Simulation summary

* CdSiS₃ (space group No. 156): PBE+D3(BJ) lowest optical phonon at the zone centre (negative if imaginary) 31.02 cm⁻¹